DFT results

Calculations on triclinic Ta6UPtLa8O32 (P1) with DFT (r2SCAN) yield a volume of 13.9 Å³ per atom.
Calculations on monoclinic BiHf7Si7O32B (Pm) with r²SCAN+rVV10 yield a net magnetic moment of 0.00 μB per atom.